Calculated properties

Sb2Te3 in Immm, (100) surface, t_film = 6.5 Å by DFT-PBE (remark: doubtful) → density of states within about 0.2 eV of the Fermi level 0.425 states/eV per atom
fluorite-type TiH2, (111) surface, t_film = 12.8 Å by DFT-r2SCAN → density of states within about 0.2 eV of the Fermi level 0.625 states/eV per atom
CsCl-type RuSi in Pm-3m by DFT-PBEsol → density of states within about 0.2 eV of the Fermi level 0.124 states/eV per atom
epsilon-TaN in P-62m, (10-11) surface, t_film = 9.7 Å by DFT-PBE → density of states within about 0.2 eV of the Fermi level 0.344 states/eV per atom
FeNi, (110)-oriented slab, thickness ≈ 9 Å, indexed as {100} in the underlying cubic cell, Mn substituted for the outermost Fe by optB86b-vdW → density of states within about 0.2 eV of the Fermi level 0.908 states/eV per atom, spin polarisation near the Fermi level -46.73 %, largest spin moment on one atom 3.783 μB
ZnCuPt2 in Fm-3m by DFT-PBE → density of states within about 0.2 eV of the Fermi level 0.167 states/eV per atom, mean Fermi velocity 9.969 10⁵ m/s
pyrite-type CuSe2, (001) surface, t_film = 6.0 Å by DFT-PBE → density of states within about 0.2 eV of the Fermi level 0.841 states/eV per atom
delta′-Al3Li, (111) surface, t_film = 7.0 Å by DFT-PBE (remark: doubtful) → density of states within about 0.2 eV of the Fermi level 0.443 states/eV per atom